Simulation summary

Zn₃BeSe₄ [P-43m], (110) surface | DFT-r2SCAN | surface energy per unit area: 0.44 J m-2
Y₄TaN₅ [I4], (001) surface | DFT-r2SCAN | surface energy per unit area: 1.12 J m-2
PrPd2Si2 [I4/mmm], (102) surface | DFT-r2SCAN | surface energy per unit area: 1.41 J m-2
Ga₄SiO₈ [C2/m], (71-1) surface | DFT-r2SCAN | surface energy per unit area: 1.22 J m-2